Calculated properties

CHOH* → HCO* + H* on the Mo/Si-terminated (110) surface of tetragonal MoSi2 / r²SCAN+rVV10//rev-vdW-DF2 (remark: not checked against measurements) / reaction energy (each species adsorbed separately) -1.00 eV
bare amorphous InGaZnO4, etch step (*Br)(*OH)GaBr2 → the surface without it + GaBr3(g) (GaBr3 leaving; once the site has reacted with 3 HBr), at the Ga that starts bonded to O at 1.93, Br at 2.28, Br at 2.28 and Br at 2.39 Å, whose 1.93 Å bond breaks, 1.16 nm² cell / r²SCAN+rVV10 (remark: not checked against measurements; it's only for a move to another site; one patch of a glass that a learned potential made) / reaction energy (to the adsorbed products, before desorption) 0.06 eV
the reaction cyclo[C(CH3)N(CH3)SiHN(CH3)]* → cyclo[C(CH3)N(CH3)SiN(CH3)]* + H* on Ni/Si-terminated NiSi(010) (axes b < a < c) / RPBE//rev-vdW-DF2 (remark: not checked against measurements) / reaction energy (each species adsorbed separately) 0.13 eV
the reaction SiH2I2* → SiHI2* + H* on Si-terminated Mo3Si(110) precovered with 14.8 F per nm², 1.35 nm² cell / r²SCAN+rVV10//rev-vdW-DF2 (remark: not checked against measurements; the surface itself rearranges; the layer rearranges into a lower form than its reference; an adsorbed state may be short-lived; it may split as it lands; the layer rearranges into a higher form than its reference, and a lower one may exist; the layer has a lower arrangement that the search missed; may include a further rebuilding of the surface) / reaction energy (each species adsorbed separately) -0.19 eV
elementary step *Al(N(CH3)2)F2 → *Al(N(CH3)2)F + *F on RuAl(110) (Al/Ru-terminated) / RPBE//rev-vdW-DF2 (remark: this method puts whole depositions too far uphill) / reaction energy (each species adsorbed separately) 0.62 eV
bare (001) face of silicon in its (2×1) phase, reaction GeH3C4H9(g) → GeH2C4H9* + H* (dissociative adsorption) at neighbouring atoms of two dimers in one row (bare Si and bare Si), A_cell = 2.36 nm² / rev-vdW-DF2//r²SCAN+rVV10 (remark: not checked against measurements; a state with two lone dangling bonds may have a lower, spin-polarized form) / reaction energy (from the separated reactants to the product) -2.07 eV
reaction Al(CH3CH(CH2)CH3)2* + Ti(N(CH3)2)2Cl2* → Al(CH3CH(CH2)CH3)2Cl* + Ti(N(CH3)2)2Cl* on Al-terminated Al3Ti(110) / rev-vdW-DF2 (remark: this method puts whole depositions too far uphill) / reaction energy (each species adsorbed separately) 0.06 eV
loss of one O atom from adsorbed HCHO to the Ir(111) surface, leaving CH2* and O*, at a CO precoverage of 7.8 per nm², slab cell with a surface area of 1.03 nm² / rev-vdW-DF2 (remark: not checked against measurements; the layer rearranges into a higher form than its reference, and a lower one may exist) / reaction energy (each species adsorbed separately) 0.10 eV